First-principles data

a-InGaZnO4 (low density, 5.24 g/cc), O atom (bonded to 3 In and 1 Zn; 3.95 Å from the defect) at interstitial H (charge -1; as H on metal; nearest metals Ga at 1.6 Å, Ga at 2.5 Å, In at 2.7 Å, Ga at 3.2 Å and Ga at 3.8 Å) | LAK on r2SCAN geometries (remark: such values missed their lab check; a learned potential made the glass; usually not the lowest form at this charge) | quadrupole coupling C_Q of ¹⁷O: -2.33 MHz